DFT results

## PbGeSi4C4Sn2 (#8)
PET-OMAD-S (machine-learned potential) results
remark: doubtful: the cell and its end members may not have kept one structure
energy of mixing from GeSi2C2Sn and PbSi2C2Sn in the Cm structure: 24.80 meV/atom